{"formula": "solid Os(CO)4Cl2", "case": "molecular crystal, space group C2/c, 2 formula units per primitive cell", "xc": "rev-vdW-DF2", "calculated density [g/cm³]": 3.126, "length of the unique-axis lattice vector [Å]": 10.296, "frequency of the lowest optical mode at the Γ point [cm-1]": 26}
{"formula": "iridium", "sg": "Fm-3m", "case": "randomly distributed substitutional Ti on Ir sites, 12.0 per 100 lattice sites", "xc": "PBEsol", "crystal density [g/cm³]": 20.5, "relative volume difference from the pristine crystal with the same number of sites (uncertain by 0.5 percentage points or more) [%]": 0.4}
{"formula": "amorphous phase of Ta36Ti24N40", "case": "melt-quenched", "xc": "PBEsol", "remark": "one sample is partly crystalline; a learned potential made the glass", "volumetric mass density [g/cm³]": 10.8}
{"formula": "amorphous phase of Ru36Si54O10", "case": "melt-quenched", "xc": "PBEsol", "remark": "its elements have begun to separate, so it may depend on the cell's size; a learned potential made the glass", "volumetric mass density [g/cm³]": 6.32}
{"formula": "TiSi2", "sg": "Fddd", "case": "randomly placed Al atoms on Si sites, 6.2 per 100 lattice sites, or 9% of the Si sites", "xc": "PBEsol", "crystal density [g/cm³]": 4.10, "relative volume difference from the pristine crystal with the same number of sites (uncertain by 0.5 percentage points or more) [%]": 1.8}
{"formula": "polar orthorhombic ZrO2 (space group 29) with cation-site Tb at 18.8% and compensating O vacancies on 4.69% of the O sublattice", "case": "stress-free, one quasi-random Zr26Tb6O61 cell", "xc": "r2SCAN+rVV10", "remark": "the polar phase is strongly distorted; a more distorted form of the stress-free polar phase is lower", "crystal density [g/cm³]": 6.401, "effective polar-mode frequency [cm-1]": 265}
{"formula": "molybdenum", "sg": "Im-3m", "case": "randomly distributed substitutional Ti on Mo sites, 6.0 per 100 lattice sites", "xc": "PBEsol", "crystal density [g/cm³]": 10.2, "relative volume difference from the pristine crystal with the same number of sites (uncertain by 0.5 percentage points or more) [%]": -0.1}
{"formula": "tungsten carbide", "sg": "P-6m2", "case": "randomly distributed substitutional Ru on W sites, 2.9 per 100 lattice sites, or 6% of the W sites", "xc": "PBEsol", "crystal density [g/cm³]": 15.5, "relative volume difference from the pristine crystal with the same number of sites (uncertain by 0.5 percentage points or more) [%]": -0.5}